First-principles data

formula  space group  case  theory  result
LaSi₂Zn  P2₁/m  uniaxial [100] strain of +0.75%  BEEF-vdW  density of electronic states g(E) within roughly 0.2 eV on either side of the Fermi level 0.372 states/eV per atom; E_strained − E_unstrained 0.228 meV/atom; uniaxial stress (+ tensile, − compressive) 0.502 GPa
Mn₃Ni₅  Cmmm  -  DFT-LDA  density of electronic states g(E) within roughly 0.2 eV on either side of the Fermi level 1.020 states/eV per atom; spin polarisation of the electronic states near the Fermi level 25.24 %; max. atomic spin moment ms 3.226 Bohr magnetons
Se₄Y₃  R3̄m  -  DFT-LDA  density of electronic states g(E) within roughly 0.2 eV on either side of the Fermi level 0.276 states/eV per atom
CoNi3Sn2  P-3m1  -  GGA-PBEsol  density of electronic states g(E) within roughly 0.2 eV on either side of the Fermi level 0.683 states/eV per atom
PdGe  F-43m  -  HSE06 hybrid DFT  density of electronic states g(E) within roughly 0.2 eV on either side of the Fermi level 0.398 states/eV per atom; mean magnitude of the group velocity on the Fermi surface 10.86 10⁵ m/s; relative total energy (Pnma phase taken as zero) 559.1 meV/atom
CrLa₂MgO₆  R3̄  biaxially strained by +0.8% in the (0001) plane  GGA-PBEsol  density of electronic states g(E) within roughly 0.2 eV on either side of the Fermi level 0.527 states/eV per atom; spin polarisation of the electronic states near the Fermi level 100 %; max. atomic spin moment ms 1.869 Bohr magnetons; E_strained − E_unstrained 1.367 meV/atom; direction-averaged in-plane stress σip (positive for tension) 2.591 GPa
Al₂C₃Ti₅ MAX phase  -  uniaxial [112̄0] strain of +1%  HSE06 hybrid DFT  density of electronic states g(E) within roughly 0.2 eV on either side of the Fermi level 0.226 states/eV per atom; E_strained − E_unstrained 1.398 meV/atom; uniaxial stress (+ tensile, − compressive) 3.441 GPa
ordered SrAgP₀.₅Sb₀.₅  P6̄m2  -  r2SCAN+rVV10  density of electronic states g(E) within roughly 0.2 eV on either side of the Fermi level 0.015 states/eV per atom
Al₅Cu₂Ta  I4/mmm  at 6 GPa  r2SCAN meta-GGA  density of electronic states g(E) within roughly 0.2 eV on either side of the Fermi level 0.330 states/eV per atom; isotropic shear modulus μ (Hill approximation) 53.27 GPa; Hill-averaged Young's modulus 143.5 GPa; elastic stiffness coefficient c11 253.0 GPa; elastic stiffness coefficient c12 86.55 GPa; elastic stiffness coefficient c13 153.3 GPa
VSn  P6/mmm  +1% biaxial strain in the (10-10) plane  vdW-DF  density of electronic states g(E) within roughly 0.2 eV on either side of the Fermi level 0.854 states/eV per atom
C₂SiTa  Pmm2  -  r2SCAN meta-GGA  density of electronic states g(E) within roughly 0.2 eV on either side of the Fermi level 0.304 states/eV per atom; mean magnitude of the group velocity on the Fermi surface 4.545 10⁵ m/s
Nb₂Si₂Ti  P4/mbm  biaxially strained by -0.75% in the (001) plane  SCAN+rVV10  density of electronic states g(E) within roughly 0.2 eV on either side of the Fermi level 0.258 states/eV per atom